Calculated properties

orthorhombic VScSb (Pnma, orthorhombic), (001) face, film 12.6 angstroms in thickness by HSE06 -> WF 3.63 eV
rhombohedral W3Ti (R-3m, rhombohedral), (0001) face, film 5.5 angstroms in thickness by HSE06 -> WF 3.94 eV
rhombohedral Mo3W4 (R3m, rhombohedral), (11-20) face, film 4.4 angstroms in thickness by HSE06 -> WF 4.57 eV
La6CN2 (P-1), (110) surface, 9.3 Å film by HISS (remark: doubtful: the cells may differ in a second way, such as a distortion that only some of them made, so their differences needn't come from the stated change) -> WF 2.59 eV
Zn2LaAs2, slab model of the (10-11) surface, thickness ≈ 10 Å, indices referred to the ordered cell, Ga substituted for the outermost Zn by PBEsol -> WF 3.59 eV
tetragonal MoTi2 (I4/mmm, tetragonal), (001) face, film 9.4 angstroms in thickness by r²SCAN -> WF 3.43 eV
tetragonal NbHf3CN2 (I4mm, tetragonal), (100) face, film 6.7 angstroms in thickness by r²SCAN+SOC -> WF 2.93 eV
orthorhombic InSc2Mg (Pmmm, orthorhombic), (110) face, film 10.3 angstroms in thickness by vdW-DF-cx -> WF 3.38 eV
cubic RhSrAs (P213, cubic), (001) face, film 6.5 angstroms in thickness by PBEsol -> WF 3.30 eV
CuIr2Nb, slab model of the (100) surface, ~8 Å thick ({110} of the parent tetragonal lattice), outermost Cu replaced by Ag by vdW-DF3-opt1 -> WF 4.87 eV
monoclinic AlAg2 (Cm, monoclinic), (010) face, film 5.8 angstroms in thickness by HISS -> WF 4.24 eV
FeBaSi3, slab model of the (100) surface, ~8 Å thick, indexed on the ordered crystal's axes by LDA -> WF 3.49 eV
hexagonal AuLaAs (P63/mmc, hexagonal), (11-20) face, film 8.8 angstroms in thickness by PBEsol -> WF 3.92 eV
Sc2BiS (R-3m), (11-20) surface, 7.6 Å film by rev-vdW-DF2 -> WF 4.04 eV
MgNi2Ga (P4/mmm), (110) surface, 6.2 Å film by PBEsol -> WF 4.47 eV
cubic Ni6Sc2B (Fm-3m, cubic), (111) face, film 13.0 angstroms in thickness by HSE06 -> WF 4.44 eV
SnPd5, slab model of the (110) surface, approximately 9 Å thick, {111} in cubic notation by PBEsol -> WF 5.07 eV
tetragonal GaInZn2Sr (I4mm, tetragonal), (100) face, film 6.6 angstroms in thickness by PBEsol -> WF 3.69 eV
tetragonal Cu2Nb (I4/mmm, tetragonal), (100) face, film 6.8 angstroms in thickness by PBEsol -> WF 4.40 eV
tetragonal Al5AgNi4 (P4/mmm, tetragonal), (110) face, film 4.1 angstroms in thickness by r²SCAN -> WF 4.77 eV
Ni2AuIn4 (R-3m), (10-11) surface, 3.6 Å film by HSE06 -> WF 3.94 eV
AlFe3Ge, slab model of the (10-11) surface, thickness ≈ 8 Å, indices referred to the ordered cell, Zn substituted for the outermost Al by r²SCAN (remark: doubtful) -> WF 4.30 eV
In2AlF6 (C2/m), (010) surface, 7.2 Å film by r²SCAN (remark: doubtful) -> WF 5.57 eV
Zn6Zr2Sc, slab model of the (10-10) surface, ~13 Å thick ({11-20} of the parent hexagonal lattice) by r²SCAN -> WF 4.45 eV
rhombohedral Sn4AgCo2 (R-3m, rhombohedral), (10-11) face, film 7.1 angstroms in thickness by HISS -> WF 4.48 eV
Hf4CN3 (P-3m1), (10-10) surface, 10.9 Å film by vdW-DF2 -> WF 3.98 eV
rhombohedral Sn3P4 (R-3m, rhombohedral), (11-20) face, film 6.1 angstroms in thickness by r²SCAN+D3(BJ)-ATM -> WF 4.41 eV
tetragonal AuTa8 (I4/mmm, tetragonal), (001) face, film 5.1 angstroms in thickness by HISS -> WF 3.73 eV
ScTiGe4, (010) film, about 9 Å thick (on the ordered crystal's own axes), with Lu for the outermost Sc by HSE06 -> WF 4.31 eV
monoclinic Cu2FeSc8 (C2/m, monoclinic), (110) face, film 13.4 angstroms in thickness by PBEsol -> WF 3.23 eV
tetragonal Cu8P (I4/mmm, tetragonal), (100) face, film 7.6 angstroms in thickness by LDA -> WF 4.80 eV
orthorhombic ordered LaGa0.5Al2.5 (Amm2, orthorhombic), (010) face, film 9.9 angstroms in thickness by N12 -> WF 3.21 eV